{"compound": "KAu3Ge", "space_group": "P4mm", "method": "PBE", "mass density [g cm⁻³]": 9.69, "ΔE vs. competing phases [meV atom⁻¹]": 8, "E_coh [eV atom⁻¹]": 2.99, "DOS at EF [per eV per atom]": 0.25}
{"compound": "CsAgF6", "space_group": "R-3", "method": "r²SCAN", "mass density [g cm⁻³]": 4.19, "ΔE vs. competing phases [meV atom⁻¹]": -25}
{"compound": "TlSCl7", "space_group": "P3", "method": "r²SCAN", "volume per atom [Å3/atom]": 35.4}
{"compound": "SbS2", "space_group": "C2/m", "method": "r²SCAN+rVV10", "E_f [eV atom⁻¹]": -0.20}
{"compound": "Li2NiAl3", "space_group": "P4/mmm", "method": "PBE", "magnetic moment [μB/atom]": 0.00}
{"compound": "CaMgZr2N4", "space_group": "R3m", "method": "HSE06", "calculated electronic band gap [eV]": 1.70}
{"compound": "Pd2PtH2", "space_group": "C222_1", "method": "PBEsol", "E_f [eV atom⁻¹]": -0.10}
{"compound": "cristobalite-like GeSe2", "space_group": "I-42d", "method": "HSE06", "calculated smallest valence-to-conduction band separation at the same k-point [eV]": 2.74, "experimental value": "GeSe2 (P21/c): band gap 2.5 eV (crystalline)"}